derived from r²SCAN and from the RPA on formation and cohesion (on r²SCAN's orbitals) gives BNi6Sc2 (space group Fm-3m) a RPA heat of formation per unit volume of 6.07 kJ/cm³.

derived from r²SCAN and from the RPA on formation and cohesion (on r²SCAN's orbitals) predicts that Re2S3Se (space group P-1) has a RPA heat of formation per unit volume of 4.55 kJ/cm³.

derived from r²SCAN and from the RPA on formation and cohesion (on r²SCAN's orbitals) gives Co3Si (space group P6_3/mmc) a RPA heat of formation per unit volume of 2.16 kJ/cm³.